Crystal; Symmetry; Functional; Result
Fr3AgF4; Immm; r2SCAN meta-GGA; "electron density-of-states effective mass 0.48 m0; N_C (300 K) 8.4e+18 cm^-3; energy distance from the lowest conduction band to the next 2.13 eV; DOS effective mass m*_DOS (holes) 25 m0; valence band effective density of states N_v at 300 K 3.2e+21 cm^-3; energy separation between the two highest valence bands 1.19 eV"
SnRhLi4O6; C2, #5; r2SCAN meta-GGA; "electron density-of-states effective mass 17 m0; N_C (300 K) 1.8e+21 cm^-3; energy difference from the first conduction band to the next with the same spin 2.22 eV; hole effective mass m_h* 4.0 m0; DOS effective mass m*_DOS (holes) 5.7 m0; valence band effective density of states N_v at 300 K 3.4e+20 cm^-3"
AuY2Si2; C2/m, #12; r2SCAN meta-GGA; magnetic moment 0.12 μ_B/atom
GaIn3IrSr; Pmma, #51; r2SCAN meta-GGA; "lightness in the CIE L*a*b* color space 82; CIELAB a* -1; b* (CIELAB color) 2; C* (CIELAB color) 2"
PuCdMg2O6; R3, #146; r2SCAN meta-GGA; V/N 12.2 Å3/atom
Ba5InSi2; I4/mcm; r2SCAN meta-GGA; DOS at E_F 0.48 per eV per atom
NbSc2UC4; P2/m, #10; r2SCAN meta-GGA; theoretical energy gap 0.00 eV
TiTa3Nb2; Cmmm; r2SCAN meta-GGA; "3d orbital population per Ti atom (occupied states) 2.8; mean energy of the filled titanium 3d states measured from the Fermi level -1.25 eV; 5d orbital population per Ta atom (occupied states) 4.0; mean energy of the filled tantalum 5d states measured from the Fermi level -1.66 eV; 4d orbital population per Nb atom (occupied states) 4.4; mean energy of the filled niobium 4d states measured from the Fermi level -1.70 eV"
AlAgSi2O6; C2/c, #15; r2SCAN meta-GGA; "2p orbital population per O atom (occupied states) 5.2; O 2p-band center vs. VBM (occupied states) -3.92 eV"
Zr4NiGe; P4/mcc; r2SCAN meta-GGA; DOS at E_F 0.86 per eV per atom
LaNi2In; Pmma; r2SCAN meta-GGA; "elastic stiffness constant C11 143 GPa; elastic stiffness constant C12 62.3 GPa; elastic stiffness constant C13 34.0 GPa; elastic stiffness constant C22 141 GPa; elastic stiffness constant C23 66.8 GPa; elastic stiffness constant C33 131 GPa"
GaAg3Ca2Ge4; P-4m2, #115; r2SCAN meta-GGA; ρλ product along the least favorable axis 106 ×10⁻¹⁶ Ω m²